Computed values

Q: What does HSE06 give for an interstitial nitrogen atom ($\mathrm{N_{i}}$) in monoclinic zirconium(IV) oxide in P2$_1$/c, #14 (spin magnetic moments of 1 and 0 μB in charge states +2 and +1, respectively) (remark: such energies were too low in their lab check)?
A: The E$_{em}$ for electron capture at q = +2 (vertical, if radiative) is 1.11 eV and the vertical excitation energy from the defect level to the CBM, initial charge state +1 is 4.92 eV.

Task: estimate the PBEsol on r²SCAN geometries result for interstitial H (1.8 Å into the orthorhombic Hf0.5Zr0.5O2 from the electrode's outer plane that the polarization points towards; nearest its centre are H at 0.0 Å, Ti at 1.8 Å and Zr at 2.0 Å) in a stack of orthorhombic Hf0.5Zr0.5O2 between TiN(111) electrodes (remark: atoms' shifts narrowly missed their lab check; one small model of the interface; the stack's own moments are left out).
Answer: defect-induced initial-state O 1s binding-energy shift for one atom 3.0 Å from the defect center (lower-valued of 2 site types at that distance) -0.59 eV, defect-induced ΔE$_B$(O 1s) (initial state, one atom 3.0 Å from the defect center, higher of 2 distinct values there) 0.00 eV, initial-state Ti 2p BE with the defect minus that without it, for one atom 3.1 Å from the defect center 0.12 eV, initial-state N 1s BE with the defect minus that without it, for one atom 3.1 Å from the defect center 0.00 eV, initial-state Ti 2p BE with the defect minus that without it, for one atom 3.3 Å from the defect center -0.39 eV and initial-state Hf 4f BE with the defect minus that without it, for one atom 3.4 Å from the defect center -0.11 eV